Simulation summary

crystal & symmetry & method & net magnetic moment μ [μB/atom] \\
\hline
cubic Pd2HfIn & No. 225 & MS2 & 0.00 \\